Computed values

Formula  Symmetry  System  Method  Remark  Result
tetragonal ScPd₅S  P4/mmm, tetragonal  neutral native S interstitial, supercell size: 28 atoms, reference: pure elements  DFT-PBEsol  -  formation energy E_f 1.4 eV
hexagonal MoNiCu (112̄0)  P6̄m2, hexagonal  t_film = 10.2 Å  HISS  doubtful: it includes the strain energy of another functional's geometry  E_surf 2.7 J/m2
tetragonal TiRu₅Al₄  P4/mmm, tetragonal  -  DFT-PBEsol  -  c33 353.2 GPa; c44 111.1 GPa; VRH Poisson's ratio 0.289; polycrystalline longitudinal elastic wave velocity vl 6.690 km/s; polycrystalline shear wave velocity 3.642 km/s; elastic Debye temperature θD 509.4 K
tetragonal BeGaAlSe₄  I4̄, tetragonal  neutral missing Al atom, supercell size: 56 atoms, reference: pure elements  DFT-HSE06  -  formation energy E_f 5.6 eV